{"compound": "Li2CN2 (dilithium cyanamide)", "space_group": "I4/mmm", "method": "HSE06 under pressure (with r²SCAN's cells and pressures)", "least direct HSE06 gap's slope with the logarithm of the volume [eV]": -1.46}